ilmenite-type MgSnO3 (R-3); r2SCANh, of the electrons alone, at long wavelengths; double refraction 0.084; refractive index (RI) 1.853
NaTaN2 (Cm); HSE06, of the electrons alone, at long wavelengths; double refraction 0.948; refractive index (RI) 2.619
LT-zirconium molybdate; r2SCANh, of the electrons alone, at long wavelengths; double refraction 0.057; refractive index (RI) 1.819
TlAgPbAs2S5 (P-1); r2SCANh, of the electrons alone, at long wavelengths; double refraction 0.250; refractive index (RI) 2.687
δ-strontium metasilicate; r2SCAN, of the electrons alone, at long wavelengths; double refraction 0.027; refractive index (RI) 1.653; vs lab value: SrSiO3 (monoclinic): refractive index 1.599 (at 589 nm, smaller of two listed indices)
tetragonal barium peroxide; PBE0, of the electrons alone, at long wavelengths; double refraction 0.065; refractive index (RI) 1.791; vs lab value: refractive index 1.775 (at 589 nm, middle principal value)
orthorhombic zinc titanium nitride (Pna2₁); r2SCAN, of the electrons alone, at long wavelengths; double refraction 0.092; refractive index (RI) 2.691
tetragonal Ca₂PdH₄ (I4/mmm); HSEsol, of the electrons alone, at long wavelengths; double refraction 1.341; refractive index (RI) 3.263
orthorhombic Bi₃GaO₆ (Cmc2₁); r2SCANh, of the electrons alone, at long wavelengths; double refraction 0.088; refractive index (RI) 2.269
monoclinic Hf₃SnO₈ (P2); HSE06, of the electrons alone, at long wavelengths; double refraction 0.062; refractive index (RI) 2.018
monoclinic In₃MoO₇ (P2₁); HSE06, on the structure from r2SCAN+U, of the electrons alone, at long wavelengths; double refraction 0.102; refractive index (RI) 2.247
rhombohedral Ba₃Lu₄O₉ (R3); r2SCAN, of the electrons alone, at long wavelengths; double refraction 0.034; refractive index (RI) 1.999
defect chalcopyrite ZnGa2Te4 (I-4); r2SCANh, of the electrons alone, at long wavelengths; double refraction 0.031; refractive index (RI) 2.883
orthorhombic vanadyl sulfate; HSE06, on the structure from r2SCAN+U, of the electrons alone, at long wavelengths; double refraction 0.177; refractive index (RI) 1.801; vs lab value: VO(SO4) (phase not stated): refractive index 1.731 (at 589 nm, least principal value)
Sr3CaO4 (Pm-3m); r2SCANh, of the electrons alone, at long wavelengths; double refraction 0.000; refractive index (RI) 1.842
orthorhombic Mg₂VO₃ (Immm); HSE06, on the structure from r2SCAN+U, of the electrons alone, at long wavelengths; double refraction 0.100; refractive index (RI) 1.919
orthorhombic Fe₄O₅ (Cmcm); HSE06, on the structure from r2SCAN+U, of the electrons alone, at long wavelengths; double refraction 0.229; refractive index (RI) 2.653
orthorhombic K₂CuNbS₄ (Fddd); HSEsol, of the electrons alone, at long wavelengths; double refraction 0.347; refractive index (RI) 2.036
chalcopyrite ZnGeP2 (I-42d); r2SCANh, of the electrons alone, at long wavelengths; double refraction 0.032; refractive index (RI) 3.125; vs lab value: size of the birefringence 0.04 (at 10600 nm), refractive index 3.14 (at 2300 nm)
monoclinic LaGaTe₂ (P2₁/m); r2SCANh, of the electrons alone, at long wavelengths; double refraction 0.316; refractive index (RI) 3.580
Cu5O2(AsO4)2 (P-1); HSE06, on the structure from r2SCAN+U, of the electrons alone, at long wavelengths; double refraction 0.174; refractive index (RI) 1.976
wurtzite zinc oxide (P6₃mc); HSEsol, of the electrons alone, at long wavelengths; double refraction 0.015; refractive index (RI) 1.943; vs lab value: size of the birefringence 0.016 (zincite, at 589 nm, uniaxial positive), refractive index 2 (visible)
tetragonal ZnIn₂SnP₄ (I-4); r2SCANh, of the electrons alone, at long wavelengths; double refraction 0.005; refractive index (RI) 3.066
orthorhombic Mg₂CdS₃ (Fdd2); r2SCAN, of the electrons alone, at long wavelengths; double refraction 0.003; refractive index (RI) 2.061